Q: What does WC give for VHfBaSrO₆ (F4̄3m) (no spin)?
A: The near-Fermi-level density of states (DOS, window half-width ≈ 0.4 eV) is 0.406 states/eV per atom and the energy difference E − E_FM (reference initialized as FM) is 65.26 meV per V atom.

Q: What does DFT (r2SCAN) give for RhTiP (Pnma)?
A: The near-Fermi-level density of states (DOS, window half-width ≈ 0.4 eV) is 0.345 states/eV per atom.

Task: estimate the DFT (r2SCAN) result for Pd₉VTa₂ (P4/mmm).
Answer: near-Fermi-level density of states (DOS, window half-width ≈ 0.4 eV) 0.696 states/eV per atom and electron spin polarization in an energy window around E_F 45.75 %

Q: What does optB88-vdW give for Ni₄Pt₃Fe₄Mn (Pmmm)?
A: The near-Fermi-level density of states (DOS, window half-width ≈ 0.4 eV) is 0.897 states/eV per atom, the electron spin polarization in an energy window around E_F is -47.88 % and the highest spin magnetic moment among all atomic sites is 3.300 μ_B.

Task: estimate the PBEsol+SOC result for TaMo₂WSe₈ (P3m1).
Answer: near-Fermi-level density of states (DOS, window half-width ≈ 0.4 eV) 0.227 states/eV per atom

Task: estimate the hybrid DFT (HSE06) result for Ru₄MnSi₃ (I4/mmm).
Answer: near-Fermi-level density of states (DOS, window half-width ≈ 0.4 eV) 0.240 states/eV per atom and highest spin magnetic moment among all atomic sites 3.909 μ_B

Task: estimate the DFT (r2SCAN) result for C₂₆H₁₂Br₄GaS₁₄ (P2₁/m).
Answer: near-Fermi-level density of states (DOS, window half-width ≈ 0.4 eV) 0.054 states/eV per atom

Q: What does hybrid DFT (HSE06) give for Pt₇ZrCa₂P₃ (I4̄m2)?
A: The near-Fermi-level density of states (DOS, window half-width ≈ 0.4 eV) is 0.264 states/eV per atom.

Q: What does hybrid DFT (HSE06) give for ordered Hf₀.₂₅Zr₀.₇₅CoNiIn (P4̄3m)?
A: The near-Fermi-level density of states (DOS, window half-width ≈ 0.4 eV) is 0.146 states/eV per atom, the electron spin polarization in an energy window around E_F is 81.62 % and the highest spin magnetic moment among all atomic sites is 1.789 μ_B.

Task: estimate the DFT (r2SCAN) result for Ni₉Hf₂Mg (P4/mmm) (+0.8% biaxial strain in the (001) plane).
Answer: near-Fermi-level density of states (DOS, window half-width ≈ 0.4 eV) 0.585 states/eV per atom, electron spin polarization in an energy window around E_F -38.45 %, highest spin magnetic moment among all atomic sites 0.511 μ_B and mean in-plane stress σ_∥ (positive = tensile) 1.982 GPa

Q: What does DFT (PBEsol) give for NiRh₆V₅ (Immm)?
A: The near-Fermi-level density of states (DOS, window half-width ≈ 0.4 eV) is 0.984 states/eV per atom.

Q: What does DFT-LDA give for ordered CuSn₀.₅Si₀.₅P₂ (Fmm2)?
A: The near-Fermi-level density of states (DOS, window half-width ≈ 0.4 eV) is 0.383 states/eV per atom.